compound; space group; system; theory; remark; result
GaN3Ra3; P63/m; -; r2SCAN; -; formation energy per atom -0.5 eV per atom
GeHfTe4; P21/m; spin-unpolarized; rev-vdW-DF2; -; formation energy per atom -0.4 eV per atom
LiNi2O4; P4332; -; r2SCAN+U with the gap of HSE06, with independent particles; -; "film k at 365 nm 0.69; real part of the film's complex refractive index at 365 nm 3.51"
Ti2SnO6; P-31m; -; r2SCAN; -; K0 222 GPa
germanium(IV) oxide; Pbca; -; HSEsol; -; net magnetization 0.0 μB per atom
Ti5VC4; C2/m; (11-2) surface; r2SCAN; -; surface energy σ 1.8 J/m²
AgCd2InSb4; Pc; -; HSE06; -; calculated minimum direct band gap 0.24 eV
half-Heusler TiPtGe; F-43m; (331) surface; r2SCAN; may be polar; surface energy σ 2.1 J/m²
CuSc2Zn; Fm-3m; (331) face; r2SCAN+rVV10; -; work function Φ 3.5 eV
BaGe3Hf4O16Rb2; Cm; -; r2SCANh; -; formation energy per atom -2.8 eV per atom
Cd2Hg2MgSe5; I-4m2; -; r2SCAN; -; "λ (r2SCAN, 0.1 holes/atom) 0.23; r2SCAN logarithmically averaged phonon energy ħω_log at a doping of 0.1 holes per atom 5.3 meV; Tc (anisotropic, r2SCAN, 0.1 holes/atom) 0.0 K; r2SCAN superconducting transition temperature at a doping of 0.1 holes per atom 0.0 K"
CoNaO4Pt; P4122; -; r2SCAN; -; K0 156 GPa
Ag3Ge15O26; Pm; -; r2SCAN; -; formation energy per atom -1.6 eV per atom
BiMg2S8Sc3; R-3m; start: r²SCAN, carriers: holes; G0W0 from r2SCAN, with spin-orbit coupling where it matters, averaged at 300 K, over all directions; -; avg. mh* at the G0W0 level 0.89 m_0
B6Nb5Ni2Tc; Cm; -; r2SCAN; -; formation energy per atom -0.7 eV per atom
Al3Os2; I4/mmm; -; r2SCAN; -; formation energy per atom -0.6 eV per atom
hexagonal GeSb2Te4; R-3m; temperature: 600, bands: hse06; Boltzmann transport with scattering in proportion to the density of states (r2SCAN's bands fitted to HSE06's, with spin-orbit coupling); -; undoped Seebeck coefficient at 600 K (scattering rate proportional to the DOS) 74 uV/K
Cs2Mg8Te9; Pm-3m; (221) face; r2SCAN+rVV10; -; surface energy σ 0.4 J/m²
S2SnW; P63/mmc; (0001) face; r2SCAN+rVV10; -; surface energy σ 0.1 J/m²
Al4Ga2O9; P-3c1; -; HSE06; -; cell volume per atom 9 Å³/atom
CdCl4Li2; P4122; -; r2SCAN; -; net magnetization 0.0 μB per atom
Ag2FeO12P3Zn2; Cc; temperature: 300; Boltzmann equation in r2SCAN+U; -; "mean phonon Γ/ω (r2SCAN+U, 300 K) 3.7 %; κC/(κP + κC) at T = 300 K (r2SCAN+U phonon BTE) 51.00 %"
KBaTiNbO6; R3m; -; HSE06; -; calculated Eg 3.7 eV
ordered CuIn1.5Al0.5; P4/nmm; -; G0W0 from r2SCAN; -; "inelastic lifetime τ of 2 eV electrons in the G0W0 approximation 13.4 fs; G0W0 electron inelastic mean free path at 2 eV 13.6 nm; G0W0 electron inelastic mean free path at 5 eV 3.5 nm; hot-hole lifetime at 2 eV (G0W0) 10.9 fs; hot-hole inelastic mean free path λh at 2 eV from one-shot GW 9.4 nm"